DFT results

Calculations on Ca on Ga's site at the intrinsic stacking fault on (111) in GaSb (space group F-43m) (charge -1) with PBEsol on r2SCAN geometries (remark: not checked against measurements) yield a dopant segregation energy at the site closest to the fault plane, taken from the side of the polar fault with the lower dopant energy, negative values meaning segregation is favored of -0.139 eV. With RPBE on r2SCAN geometries, we obtain for Si on Ru's site at the I1 stacking fault on (0001) in Ru (space group P63/mmc) (remark: not checked against measurements) a segregation energy at the site closest to the fault plane (negative = bound) of -0.190 eV and a ΔE_seg (most favorable site near the fault, negative = segregation favored) of -0.189 eV. With DFT (r2SCAN), we obtain for substitutional Ru on the Al sublattice at an anti-phase boundary on (112) in NiAl (space group Pm-3m) (one half-crystal displaced by 1/2[11-1] relative to the other) (remark: not checked against measurements; may be too low, as whole planes slid) a segregation energy at the site closest to the fault plane (negative = bound) of -0.971 eV. With PBEsol on r2SCAN geometries, we obtain for tin replacing nitrogen at the prismatic stacking fault on the (11-20) plane in GaN (space group P6_3mc) (shift vector 1/2[1-101], supercell charge -1) (remark: not checked against measurements) a segregation energy at the site closest to the fault plane (negative = bound) of -1.379 eV. Calculations on Sc solute atom at an Ta lattice site, coherent TB on (112), in Ta (space group Im-3m) (after in-plane rigid-body translation from the ideal configuration) with RPBE on r2SCAN geometries (remark: not checked against measurements; the reference site may not be converged) yield a segregation energy at the site closest to the fault plane (negative = bound) of -0.161 eV. With PBEsol on rescaled r2SCAN geometries (VASP), we obtain for P on C's site at the stacking fault (4,1) on (0001) in SiC (space group P63mc) (4H polytype, Zhdanov numbers counted towards the Si face, charge +1) (remark: not checked against measurements; uncertain by about 0.005 eV from the potential step across the fault) an energy change on moving the guest from a bulk cubic site on its lower-energy side of the polar fault to the site nearest the fault plane (negative if bound) of 0.102 eV and an energy change on moving the guest from a bulk cubic site on its lower-energy side of the polar fault to the lowest-energy site near the fault (negative if bound) of 0.008 eV. With r2SCAN+rVV10 on rescaled rev-vdW-DF2 geometries, we obtain for a single Ru-for-Si substitution 0.6 Å under the mixed Co–Si termination of CoSi(100) (remark: the same calculation in rev-vdW-DF2 missed its lab check on pure metals; the slab may have a lower magnetic state) a segregation energy E_seg with respect to the same type of site at a depth of 4.4 Å (negative if this site is favoured) of -0.78 eV. With RPBE on r2SCAN geometries, we obtain for substitutional Ge on the Ru site at the [001](110) unstable stacking fault in RuAl (space group Pm-3m) (remark: not checked against measurements; the straight path's top, though a path that relaxes sideways is lower) a segregation energy at the site closest to the fault plane (negative = bound) of 0.040 eV and a ΔE_seg (most favorable site near the fault, negative = segregation favored) of 0.011 eV. Calculations on Ge substituting for Al at the I1 intrinsic stacking fault on (0001) in AlN (space group P6_3mc) (net charge +1 e) with HSE06 on r2SCAN geometries (remark: not checked against measurements) yield a dopant segregation energy at the site closest to the fault plane, taken from the side of the polar fault with the lower dopant energy, negative values meaning segregation is favored of 0.046 eV and a minimum segregation energy over sites near the planar fault, for the side of the polar fault on which the defect has the lower energy, negative if bound to the fault of 0.000 eV. With RPBE on r2SCAN geometries, we obtain for Al on Mo's site at the top of the slip by 1/2[11-1] on (112) in Mo (space group Im-3m) (remark: not checked against measurements) a segregation energy at the site closest to the fault plane (negative = bound) of -0.363 eV. With HSE06 on r2SCAN geometries (VASP), we obtain for Sc_Si at the (111) extrinsic stacking fault in Si (space group Fd-3m) (net charge -1 e) (remark: not checked against measurements; a lower structure may be missing) a segregation energy at the site closest to the fault plane (negative = bound) of -0.052 eV. With rev-vdW-DF2, we obtain for the CsCl-type RuSi(110) slab with one Ag-for-Ru substitution 0.2 Å below its Ru/Si-terminated surface (remark: this method missed its lab check on pure metals; reference state: run without spin, though it may be magnetic) a segregation energy E_seg with respect to the same type of site at a depth of 4.2 Å (negative if this site is favoured) of -1.99 eV. Calculations on Sc_Ga at the (111) extrinsic stacking fault in GaAs (space group F-43m) (net charge 0 e) with HSE06 on r2SCAN geometries (VASP) (remark: not checked against measurements) yield a segregation energy at the site closest to the fault plane (negative = bound) of -0.065 eV. With PBEsol on rescaled r2SCAN geometries (VASP), we obtain for Sn on Ag's site at the intrinsic stacking fault on (111) in Ag (space group Fm-3m) (remark: not checked against measurements) a segregation energy at the site closest to the fault plane (negative = bound) of -0.063 eV. With r2SCAN (VASP), we obtain for Al-site Ta at the (111) ISF in Al (space group Fm-3m) (remark: not checked against measurements; the reference site may not be converged) a segregation energy at the site closest to the fault plane (negative = bound) of -0.114 eV. With PBEsol on r2SCAN geometries, we obtain for interstitial H at the (111) extrinsic stacking fault in Cu (space group Fm-3m) (remark: not checked against measurements) a defect–fault interaction energy at the energetically preferred fault site, negative if attractive of -0.036 eV. With PBEsol on rescaled r2SCAN geometries (VASP), we obtain for interstitial Cr at the (111) extrinsic stacking fault in Ge (space group Fd-3m) (net charge +1 e) (remark: not checked against measurements) a ΔE_seg (most stable site in or adjacent to the fault, < 0 if bound) of -0.007 eV. With rev-vdW-DF2, we obtain for one germanium atom incorporated on the zirconium sublattice of ZrSi2 at 1.1 Å below the silicon-terminated (021) face (axes c < a < b, Ge relaxes off the site) (remark: this method missed its lab check on pure metals; metastable, as a structure with a displaced host atom lies lower; reference state: metastable, as a structure with a displaced host atom lies lower) a segregation energy E_seg with respect to the same type of site at a depth of 4.6 Å (negative if this site is favoured) of -1.20 eV. With HSE06 on r2SCAN geometries, we obtain for O on N's site at the intrinsic stacking fault on (111) in BN (space group F-43m) (charge +1) (remark: not checked against measurements) a dopant segregation energy at the site closest to the fault plane, taken from the side of the polar fault with the lower dopant energy, negative values meaning segregation is favored of 0.028 eV and a minimum segregation energy over sites near the planar fault, for the side of the polar fault on which the defect has the lower energy, negative if bound to the fault of -0.026 eV. With RPBE on r2SCAN geometries, we obtain for Pt solute atom at an W lattice site, coherent TB on (112), in W (space group Im-3m) (remark: not checked against measurements) a segregation energy at the site closest to the fault plane (negative = bound) of -0.602 eV and a ΔE_seg (most favorable site near the fault, negative = segregation favored) of -0.792 eV. With RPBE on r2SCAN geometries, we obtain for Nb solute atom at an Rh lattice site, coherent TB on (111), in Rh (space group Fm-3m) (remark: not checked against measurements) a segregation energy at the site closest to the fault plane (negative = bound) of -0.053 eV and a ΔE_seg (most favorable site near the fault, negative = segregation favored) of -0.108 eV. Calculations on one C atom replacing one Sc atom 2.6 Å under the Sc-terminated (010) face of ScSi (axes c < a < b, C relaxes off the site) with r2SCAN+rVV10 on rescaled rev-vdW-DF2 geometries (remark: the same calculation in rev-vdW-DF2 missed its lab check on pure metals; run without spin, though it may be magnetic; metastable, as the impurity lies lower away from the site; reference state: run without spin, though it may be magnetic; reference state: metastable, as the impurity lies lower away from the site) yield a segregation energy E_seg with respect to the same type of site at a depth of 4.8 Å (negative if this site is favoured) of -0.36 eV. Calculations on one As atom replacing one Si atom 2.7 Å under the Si-terminated (011) face of IrSi (indices refer to a cell with b < a < c) with rev-vdW-DF2 (remark: this method missed its lab check on pure metals; reference state: a whole plane shifted sideways, so it may depend on the slab's size) yield a segregation energy E_seg with respect to the same type of site at a depth of 4.5 Å (negative if this site is favoured) of 0.25 eV. Calculations on Cl substituting for one Ti atom 4.2 Å beneath the Si-terminated (021) surface of C49-TiSi2 (axes a < c < b, Cl relaxes off the site) with RPBE on rescaled rev-vdW-DF2 geometries (remark: the same calculation in rev-vdW-DF2 missed its lab check on pure metals; the real surface would probably be partly covered by its own adatoms; reference state: a host atom moved far off its site) yield a segregation energy E_seg with respect to the same type of site at a depth of 4.5 Å (negative if this site is favoured) of 0.77 eV. With HSE06 on r2SCAN geometries, we obtain for Ca on Al's site at the antiphase boundary on (110) in AlAs (space group F-43m) (after sliding sideways from the ideal structure, charge -1) (remark: not checked against measurements; the reference site may not be converged) a segregation energy at the site closest to the fault plane (negative = bound) of 0.195 eV and a ΔE_seg (most favorable site near the fault, negative = segregation favored) of -0.249 eV. Calculations on N in place of one Si atom 1.9 Å below the Si-terminated PtSi(011) surface (axes b < a < c, N relaxes off the site) with RPBE on rescaled rev-vdW-DF2 geometries (remark: the same calculation in rev-vdW-DF2 missed its lab check on pure metals; metastable, as a structure with a displaced host atom lies lower; reference state: a whole plane shifted sideways, so it may depend on the slab's size) yield a segregation energy E_seg with respect to the same type of site at a depth of 5.1 Å (negative if this site is favoured) of -0.01 eV. With PBEsol on rescaled r2SCAN geometries (VASP), we obtain for Sn on Au's site at the intrinsic stacking fault on (111) in Au (space group Fm-3m) (remark: not checked against measurements) a segregation energy at the site closest to the fault plane (negative = bound) of -0.121 eV.